DFT results

GGA-PBE gives Au at the Ni position (Au_{Ni}) in MnP-type NiSi (6.25% Au doping) a lattice constant a of 5.205 Å, a lattice constant b of 3.410 Å, a lattice constant c of 5.649 Å, a mean distance from the doped site to its 10 nearest neighbours of 2.607 Å and a change in volume per atom of 2.528 %.